Calculated properties

tetragonal MoCSi (space group #107), -1.6% biaxial strain in the (001) plane by GGA-PBEsol → calculated band gap 0.0 eV
orthorhombic In3AsSb2 (space group #44) by GGA-PBEsol → shear modulus (Hill average) 22.26 GPa, Young's modulus (Hill average) 57.57 GPa, Poisson's ratio (Hill average) 0.293, Vickers hardness (empirical estimate) 3.361 GPa, longitudinal speed of sound in a polycrystal 3.667 km/s, transverse speed of sound in a polycrystal 1.983 km/s